Simulation summary

We ran Tersoff (force field) on Si5C3 (R3m) (-1% uniaxial strain along [0001]) and found that its minimum optical phonon frequency ω_min at the Γ point (imaginary modes negative) is 132.1 cm-1.
We ran r2SCAN on NbNi (P21/m) and found that its minimum optical phonon frequency ω_min at the Γ point (imaginary modes negative) is 95.57 cm-1.
We ran PBEsol on tetragonal BaCs2H4 (I4/mmm, No. 139) and found that its minimum optical phonon frequency ω_min at the Γ point (imaginary modes negative) is -195.6 cm-1, its one-third of the trace of the high-frequency dielectric tensor is 3.311, its mean long-wavelength refractive index is 1.820 and its Δn (ne − no) is 0.035.
When rhombohedral CrY2N (R-3m, No. 166) (+3% biaxial strain in the (0001) plane, other dimensions held) is calculated with SevenNet-l3i5 (machine-learned potential), the minimum optical phonon frequency ω_min at the Γ point (imaginary modes negative) is 85.20 cm-1.
When trigonal Sn3ZrS7Se (P3m1, No. 156) (+3.38% shear strain between [11-20] and [1-100]) is calculated with HSE06+D3(BJ), the minimum optical phonon frequency ω_min at the Γ point (imaginary modes negative) is 22.20 cm-1.
We ran r2SCAN on hexagonal Pt5W (P-62m, No. 189) (+3% uniaxial strain along [1-100], other dimensions held) and found that its minimum optical phonon frequency ω_min at the Γ point (imaginary modes negative) is 60.55 cm-1.
We ran MACE-MPA-0 (machine-learned potential) on orthorhombic cadmium metatantalate (CdTa2O6) (Imm2, No. 44) and found that its minimum optical phonon frequency ω_min at the Γ point (imaginary modes negative) is 64.06 cm-1.
When Cs2Cd2SSe2 (C2/m) (-1% biaxial strain in the (100) plane) is calculated with SevenNet-0+D3(BJ) (machine-learned potential), the minimum optical phonon frequency ω_min at the Γ point (imaginary modes negative) is 33.60 cm-1.
We ran rVV10 on monoclinic Pt2TiSe5Te (Cm, No. 8) and found that its minimum optical phonon frequency ω_min at the Γ point (imaginary modes negative) is 35.75 cm-1.
We ran r2SCAN on rhombohedral AuLaSeTe (R-3m, No. 166) (on the lattice of LaAgSeTe) and found that its minimum optical phonon frequency ω_min at the Γ point (imaginary modes negative) is 12.46 cm-1.
When tetragonal calcium tungstate (+3.38% shear strain between [110] and [001]) is calculated with r2SCAN, the minimum optical phonon frequency ω_min at the Γ point (imaginary modes negative) is 83.98 cm-1.
When rhombohedral BiSbAs2 (R3m, No. 160) (-1% uniaxial strain along [1-100]) is calculated with LDA, the minimum optical phonon frequency ω_min at the Γ point (imaginary modes negative) is 50.91 cm-1.
When trigonal Zn5Be3S7Se (P3m1, No. 156) is calculated with PBEsol, the minimum optical phonon frequency ω_min at the Γ point (imaginary modes negative) is 35.71 cm-1, the one-third of the trace of the high-frequency dielectric tensor is 5.960, the 300 K lattice thermal conductivity (LTC) transverse to the c axis is 15.64 W/mK, the lattice contribution to the c-axis thermal conductivity at 300 K is 9.415 W/mK, the lattice thermal conductivity (κxx + κyy + κzz)/3 at 300 K with one isotope per element is 14.31 W/mK and the mean long-wavelength refractive index is 2.441.
We ran EAM (force field) on tetragonal Ag4PtPd4 (I4/mmm, No. 139) and found that its minimum optical phonon frequency ω_min at the Γ point (imaginary modes negative) is 91.66 cm-1.
When tetragonal ordered Mg2.5Cd0.5Zn2Sn (I4/mmm, No. 139) (+2.4% biaxial strain in the (001) plane) is calculated with PBEsol, the minimum optical phonon frequency ω_min at the Γ point (imaginary modes negative) is 27.23 cm-1.
We ran MACE-MPA-0 (machine-learned potential) on tetragonal TlCs4Br5 (I4, No. 79) and found that its minimum optical phonon frequency ω_min at the Γ point (imaginary modes negative) is 28.47 cm-1.
We ran HSE06 on IrNi2MgB (P4/mmm) and found that its minimum optical phonon frequency ω_min at the Γ point (imaginary modes negative) is 112.5 cm-1.
When monoclinic Ta2AlScO8 (P2/m, No. 10) is calculated with PBEsol, the minimum optical phonon frequency ω_min at the Γ point (imaginary modes negative) is 44.03 cm-1, the one-third of the trace of the high-frequency dielectric tensor is 4.991 and the mean long-wavelength refractive index is 2.234.
We ran HSE06 on monoclinic ordered In0.25Ga0.5Al0.25Sb0.5As0.5 (Cm, No. 8) (-1% uniaxial strain along [001]) and found that its minimum optical phonon frequency ω_min at the Γ point (imaginary modes negative) is 50.14 cm-1.
When SnZn4Se5 (Imm2) (+0.5% biaxial strain in the (001) plane) is calculated with PBEsol, the minimum optical phonon frequency ω_min at the Γ point (imaginary modes negative) is 18.71 cm-1.
When Cu2YGaS4 (I-4) (on the lattice of Cu2InGaS4) is calculated with r2SCAN, the minimum optical phonon frequency ω_min at the Γ point (imaginary modes negative) is 54.89 cm-1.
When tetragonal GaLuY2O (P4/mmm, No. 123) (at 15 GPa) is calculated with HSE06, the minimum optical phonon frequency ω_min at the Γ point (imaginary modes negative) is 118.9 cm-1.
When Ca2ZnO3 (Immm) (on the lattice of Sr2ZnO3) is calculated with r2SCAN, the minimum optical phonon frequency ω_min at the Γ point (imaginary modes negative) is -169.0 cm-1.
We ran PBEsol on trigonal Hg2CdSTe2 (P3m1, No. 156) and found that its minimum optical phonon frequency ω_min at the Γ point (imaginary modes negative) is 18.68 cm-1.